DFT results

gaseous Zn(OH)(hfac), name: (hexafluoroacetylacetonato)(hydroxo)zinc; binary-encounter-Bethe (BEB) theory on Hartree-Fock orbitals with an ωB97M-V threshold (remark: not checked against measurements); 100 eV total electron ionisation (EI) cross-section 18.4 Å²; 200 eV total electron ionisation (EI) cross-section 17.1 Å²; 500 eV total electron ionisation (EI) cross-section 11.5 Å²; 1000 eV total electron ionisation (EI) cross-section 7.42 Å²
reduced-density amorphous InGaZnO₄ (ρ = 5.53 g cm⁻³), In atom (neighbours O at 2.13, 2.13, 2.17, 2.19, 2.24 and 2.25 Å; nearest metal Ga at 3.10 Å; 5.23 Å from the defect) at an O vacancy (charge +1; the missing O was bonded to 1 In, 1 Ga and 1 Zn; nearest metals In at 2.3 Å, Zn at 2.3 Å, Ga at 2.6 Å, Zn at 3.2 Å and Zn at 3.4 Å); LAK on r2SCAN geometries (remark: a learned potential made the glass; it may ionize in a larger cell); s-projected atomic spin population (PAW sphere) 0.003 electrons; α minus β p-electron population in the atom's PAW sphere 0.000 electrons; atomic d spin population ρ_d within the PAW radius 0.000 electrons
bare m-HfO₂(-111) surface, ordered monolayer of the thiol C7H8S (R-SH → RS* + H*, R = benzyl, H* on a surface anion), 4.58 molecules per nm², 2 per cell; optB88-vdW on rev-vdW-DF2 geometries (remark: this kind of calculation missed its lab check; such changes were mostly too negative; protons moved, so the layer isn't quite the equation's product); coating-induced work function change Δφ from the vacuum level shift under flat-band conditions -0.82 eV
O vacancy close to the interface between Al₂O₃ and 4H-SiC(0001), 4.3 Å into the amorphous Al2O3 from interface 2, the C face, (000-1), of 4H-SiC against Al2O3, at a site bonded to 3 Al; r²SCAN (remark: one site in one model; not converged with the cell's size; a lower structure may be missing; the same calculation in HSE06 missed its lab check); effective Hubbard correlation energy U of the defect at charge +1 0.11 eV